First-principles data

Within rev-vdW-DF2//r2SCAN+rVV10, the reaction Hf* + 4 F* + 4 CH4(g) → Hf(CH3)4(g) + 4 HF(g) at the added Hf atom (originally bonded to 6 F) on HfF4(100) carrying one additional HfF4 formula unit (1.52 nm² cell) (remark: r2SCAN+rVV10 missed its lab check on which materials etch) is found to have an overall reaction energy per atom removed of 11.00 eV. The reaction Ti* + 4 F* + 2 Hacac(g) → Ti vacancy + TiF2(acac)2(g) + 2 HF(g) at a top Ti atom (originally bonded to 4 O and 2 F) on (101) facet of anatase TiO2, fluorinated with 10.3 F per nm² (1.16 nm² cell) was studied in r2SCAN+rVV10 (remark: this method missed its lab check on which materials etch), where its overall reaction energy per atom removed equals 3.50 eV. The reaction Hf* + 4 F* + SiH4(g) → Hf vacancy + HfHF3(g) + SiH3F(g) at a top Hf atom (originally bonded to 6 F) on amorphous HfF4 (1.39 nm² cell) was studied in HSE06-D3(BJ)//r2SCAN+rVV10 (remark: r2SCAN+rVV10 missed its lab check on which materials etch; one site of one small amorphous model), where its overall reaction energy per atom removed equals 3.68 eV. The reaction Zn* + 2 F* + Hacac(g) → ZnF(acac)(g) + HF(g) at the added Zn atom (originally bonded to 5 F) on ZnF2(110) with one added ZnF2 unit (1.65 nm² cell) was studied in RPBE//r2SCAN+rVV10 (remark: r2SCAN+rVV10 missed its lab check on which materials etch), where its overall reaction energy per atom removed equals 0.45 eV.